HLE16 gives monoclinic Lu₂Mg₃N₃O₃Sc (C2/m) an electron band mass of 0.38 m_e.

PBEsol+DMFT predicts that the (100) surface of ZrTi3N4 (I4/mmm) (4.3 Å film) has a maximum long-time d-shell magnetic moment in the paramagnetic phase of 0.114 Bohr magnetons, a largest instantaneous d-shell magnetic moment of 1.442 Bohr magnetons and a m*/m_band of 1.190.

HSE12 predicts that tetragonal AgZn₄ (I4/mmm) has a calculated bandgap energy of 0.0 eV.

rev-vdW-DF2 gives orthorhombic CaPtSi (Pnma) a heat of formation of -0.9 eV atom⁻¹.